ZrN [Fm-3m], in uniaxial strain normal to (110), lateral lattice held / r2SCAN / distance between the Zr-N neighbours that the load stretches most (at 15% tensile strain) 2.471 Å
aqueous-phase hydrolysis of the Ge-O linkage by H3O⁺ in the Ge(OH)3-OGe(OH)3 cluster representing GeO2, 1 additional explicit water molecule(s), etchant 1 mol/L, associative pathway / PBE0-D3(BJ)/SMD//B3LYP-D4 (remark: this method missed its lab check; the change with temperature is unreliable; with so few waters the barrier may be far off) / log10 of the Eyring rate per bond in s⁻¹ (80 °C, 1 mol/L of etchant) 3.8 / log10 of the Eyring rate per bond in s⁻¹ (160 °C, 1 mol/L of etchant) 3.9
surface-hydroxylated (0001) α-Al2O3 (areal density of bridging OH = 15.3 nm⁻²), Si atom (in a molecule with no bond to the surface; bonded to 3 O and C) of intact adsorbed SiPh(OMe)3, surface coverage 0.73 nm⁻² / HSE06 ΔSCF on r2SCAN+rVV10 geometries (remark: not checked against measurements) / core-level Si 2p3/2 binding-energy shift (relative to Si bonded to 3 O and C in gaseous SiPh(OMe)3) -0.15 eV
single Al adatom at an A-type step on Al(111) with Ta in every other edge site / r2SCAN+rVV10 (remark: a lower site may have been missed; the adatom is metastable, as it's lower once it enters or rearranges the surface; the added element's arrangement is assumed) / distance to the nearest Al atom (at the step's foot) 2.66 Å / magnitude of its Hirshfeld spin moment (at the step's foot) 0.00 μB
α-GaN, lithium in an interstitial position complexed with a manganese dopant on a gallium site (Li_i–Mn_Ga), charge +1, spin 2, about C1 symmetry, nucleus: Li with 3 N at 1.93 to 1.97 Å, 5 Ga at 2.33 to 2.44 Å and 1 Mn at 2.35 Å, part of the defect, 2.35 Å from the atom with the most spin / PBEsol on HSE06 geometries / isotropic ⁷Li hyperfine coupling a 1.82 MHz / axial ⁷Li hyperfine coupling b (A∥ = a + 2b) 2.24 MHz / quadrupole coupling eQVzz/h of ⁷Li -0.15 MHz / net spin on the atom (in its Voronoi cell) 0.030 electrons
OH-terminated α-cristobalite SiO2(101) with 4.9 OH nm⁻² as single silanols, reaction O-SiHCl2* + H2O2 → O-SiCl2(OH)* + H2O (oxidant's insertion; following O-H* + SiHCl3 → O-SiHCl2* + HCl; the grafted Si is bonded to one O of the surface), A_cell = 1.63 nm² / RPBE//r2SCAN+rVV10 (remark: not checked against measurements) / adsorption energy before reaction (negative if bound) -0.29 eV / reaction energy (from the separated reactants to the separated products) -4.43 eV / reaction energy (from the separated reactants to the adsorbed products, before desorption) -4.44 eV / desorption energy of the gaseous product 0.01 eV
GaSb [F-43m], recoiling Ga atom, bonded to 4 Sb, 144-atom cell at 0 K, kicked along [-1 0.15 0.55], 46° from pointing at a bonded neighbour, on a line that passes 1.2 Å from the Sb atom 4.9 Å ahead, one trajectory after a recoil of 24.8 eV / r2SCAN molecular dynamics / potential energy over the perfect crystal's (at 5.39 fs) 0.70 eV / potential energy over the perfect crystal's (at 8.16 fs) 1.51 eV / potential energy over the perfect crystal's (at 12.41 fs) 3.02 eV / potential energy over the perfect crystal's (at 18.32 fs) 4.48 eV / potential energy over the perfect crystal's (at 25.96 fs) 4.33 eV / potential energy over the perfect crystal's (at 38.46 fs) 6.50 eV
gaseous W(C2Me2)(CO)5, name: (2-butyne)pentacarbonyltungsten / binary-encounter-Bethe (BEB) theory on G0W0 levels//ωB97X-D3(BJ) (remark: not checked against measurements) / peak total electron-impact ionization cross section 32.0 Å² / electron energy at the peak of the ionization cross section 80 eV